{"compound": "Ba2OTe", "space_group": "P4/nmm", "system": "chlorine incorporated on the oxygen sublattice", "method": "DFT-HSE06", "(0/1+) charge transition level above the VBM [eV]": 2.58, "donor ionization energy (0/1+) [eV]": 0.02}